DFT results

Compound; Symmetry; Theory; V/N [A^3/atom]
Bi2CoMnO6; R3; r2SCAN; 11.9
NiCa3O4; Pm-3m, cubic; PBE; 12.9